| formula | space group | system | method | remark | result |
|---|---|---|---|---|---|
| Cu4RuY5 | P4/mmm, #123 | (110) slab, 9.6 Å slab | r2SCAN | - | density of states within about 0.2 eV of the Fermi level 0.787 states/eV per atom |
| AuZn5 | P21/m | (001) surface, 11.3 Å film | PBEsol | doubtful | density of states within about 0.2 eV of the Fermi level 0.266 states/eV per atom |
| ZnCaBaSb2 | Cmc2_1, #36 | - | vdW-DF3-opt1 | - | calculated gap between filled and empty levels 0.171 eV |
| Ag3CrSe4 | P-43m, #215 | - | HISS | - | largest spin moment on one atom 2.854 μB |
| W7Nb | P4/mmm, #123 | - | r2SCAN | - | lattice constant a 4.500 Å; lattice constant c 6.366 Å |
| La2Ni4GaSi3 | P-4m2 | - | HSE06 | - | density of states within about 0.4 eV of the Fermi level 0.515 states/eV per atom |
| Al2Mg2Se3Te2 | P-3m1, #164 | - | rVV10 | - | shear modulus (Hill average) 18.69 GPa; Young's modulus (Hill average) 47.55 GPa; elastic constant C11 76.72 GPa; elastic constant C12 27.55 GPa; elastic constant C13 14.14 GPa |
| SrCa2Cu2 | P4/mbm | Y substituting for Sr, 1 in 6 | PBEsol | - | substitution energy -0.18 eV |
| BaNiGa3 | I4mm | (100) surface, 4.4 Å film | HSE06 | - | density of states within about 0.2 eV of the Fermi level 0.693 states/eV per atom |
| Y3In3ZrTe8 | R-3m | - | r2SCAN | - | formation energy -1.14 eV/atom |
| Ca2SrFeO6 | I4/m | - | MS-PBEl | - | largest spin moment on one atom 2.328 μB |
| Zn2CuTa | P4mm, #99 | (110) slab, 4.0 Å slab | r²SCAN+D3(BJ) | - | surface energy 2.05 J/m2 |
| Pd6Ba2SiAs | R-3m, #166 | (11-20) slab, 10.0 Å slab | r²SCAN+SOC | - | work function 3.76 eV |
| MoOBr4 | I4 | - | HSE06 | - | calculated widest gap near the Fermi level 1.217 eV; calculated gap between filled and empty levels 1.217 eV |
| AuPdCa2 | Fm-3m, #225 | (110) slab, 7.5 Å slab | PBEsol | doubtful | density of states within about 0.2 eV of the Fermi level 0.447 states/eV per atom |
| MgNa4Ge2Se6 | C2, #5 | K replacing Na (site 4 of 4), on 1 of 8 sublattice sites | PBEsol | - | substitution energy -0.07 eV |
| BaZrAs2O8 | P-3 | Sn substituting for As, 1 in 6 | PBEsol | - | net spin moment of the cell 1 μB; largest spin moment on one atom 0.582 μB |
| CdZn5S4Te2 | P3m1 | neutral Te-on-Zn antisite (site 4 of 5), 36-atom cell | DD-RSH-CAM+SOC | - | calculated widest gap near the Fermi level 1.196 eV; calculated gap between filled and empty levels 1.196 eV |
| Zn3Mg4 | P6/mmm, #191 | Cd replacing Mg (14-fold site), on 1 of 24 sublattice sites | HSE06 | - | density of states within about 0.4 eV of the Fermi level 0.272 states/eV per atom |
| Cs3MnCl5 | I4/mcm | neutral Cl vacancy (next to 6 Cs), 36-atom cell, from the pure elements | SevenNet-0 (machine-learned potential) | - | formation energy 1.85 eV |
| Sc10As3Se3 | P31m | neutral Sc vacancy (5-fold site), 48-atom cell | PBEsol | - | density of states within about 0.4 eV of the Fermi level 0.741 states/eV per atom |
| Al5FeMn4 | P4/mmm, #123 | neutral Al monovacancy (site 1 of 3), supercell of 40 atoms | PBEsol | doubtful | density of states within about 0.4 eV of the Fermi level 0.804 states/eV per atom; spin polarisation near the Fermi level -11.59 %; net spin moment of the cell 35.28 μB; largest spin moment on one atom 2.467 μB |
| Zn3Au3Ca | - | (0001)-oriented film, thickness: approx. 10 Å, indexing: ordered cell, substitution: La for outermost Ca | r2SCAN | - | calculated band gap 0.00 eV |
| Ca3Ba3As2P4 | P-62m, #189 | neutral O at an interstitial site, 36-atom cell, μi = μi(pure element) | SevenNet-l3i5 (machine-learned potential) | - | formation energy -2.92 eV |
| Ag5IrSc6 | Cmmm, #65 | - | PBEsol | - | elastic Debye temperature 272.0 K |
| Sr2Sc2O5 | C2/m | (110) surface, 7.7 Å film | mTASK | doubtful | calculated band gap 3.58 eV |
| BaMnPF | P4/nmm | (100) surface, 7.9 Å film | HSE06 | doubtful: it includes the strain energy of another functional's geometry | surface energy 0.96 J/m2 |
| tetragonal YC2 | I4/mmm | Ta substituting for Y, 1 in 8 | r2SCAN | - | density of states within about 0.4 eV of the Fermi level 0.249 states/eV per atom |
| SrSbS2I | P2_1/m, #11 | (110) slab, 16.8 Å slab | HSE06 | - | ionization potential 6.39 eV |
| PdCo4 | R-3m, #166 | - | HSE06 | - | calculated band gap 0.00 eV |
| Rb2SnBr2Cl4 | I4/mmm | - | HISS | - | electron effective mass 0.48 m_e |
| Cu2HfSc3 | P4/mmm, #123 | neutral Cu monovacancy, supercell of 24 atoms | r2SCAN | - | density of states within about 0.4 eV of the Fermi level 0.989 states/eV per atom |